First-principles data

monoclinic Sc6SnAs2S3 in #12 / DFT (r2SCAN) / resistivity–mean free path product along the worst axis 22.8 ×10⁻¹⁶ Ω m²
orthorhombic HfMo3 in #71 / DFT (r2SCAN) / resistivity–mean free path product along the worst axis 12.4 ×10⁻¹⁶ Ω m²
YPdZn in P-62m / DFT (r2SCAN) / resistivity–mean free path product along the worst axis 21.3 ×10⁻¹⁶ Ω m²
tetragonal Ba2Pt4CuGe3 in #115 / DFT (r2SCAN) / resistivity–mean free path product along the worst axis 30.8 ×10⁻¹⁶ Ω m²
Mg3NiPd2 in P4/mmm / DFT (r2SCAN) / resistivity–mean free path product along the worst axis 11.9 ×10⁻¹⁶ Ω m² / current spin polarization 11 %
tetragonal CaZn2Al6 in #123 / DFT (r2SCAN) / resistivity–mean free path product along the worst axis 22.8 ×10⁻¹⁶ Ω m²
Ca2Mn2C2N in C2/m / DFT (r2SCAN) / resistivity–mean free path product along the worst axis 185 ×10⁻¹⁶ Ω m²
Ba2Pt3CuSb4 in P-4m2 / DFT (r2SCAN) / resistivity–mean free path product along the worst axis 45.0 ×10⁻¹⁶ Ω m²
orthorhombic V3W3B4 in #38 / DFT (r2SCAN) / resistivity–mean free path product along the worst axis 14.4 ×10⁻¹⁶ Ω m²
monoclinic Y3Ni2Zn4 in #12 / DFT (r2SCAN) / resistivity–mean free path product along the worst axis 14.8 ×10⁻¹⁶ Ω m²
rhombohedral Zr3TaTe8 in #166 / r²SCAN+rVV10 / resistivity–mean free path product along the worst axis 193 ×10⁻¹⁶ Ω m²
hexagonal LuNiP in #194 / DFT (r2SCAN) / resistivity–mean free path product along the worst axis 16.9 ×10⁻¹⁶ Ω m²
orthorhombic MoPd5Pt2 in #55 / DFT (r2SCAN) / resistivity–mean free path product along the worst axis 17.9 ×10⁻¹⁶ Ω m²
orthorhombic Hf3NiPt2GaAl2 in #38 / DFT (r2SCAN) / resistivity–mean free path product along the worst axis 406 ×10⁻¹⁶ Ω m²
tetragonal Cu3CoS4 in #121 / DFT (r2SCAN) / resistivity–mean free path product along the worst axis 15.0 ×10⁻¹⁶ Ω m² / current spin polarization 78 %
monoclinic Sr3RhC4 in #12 / DFT (r2SCAN) / resistivity–mean free path product along the worst axis 47.4 ×10⁻¹⁶ Ω m²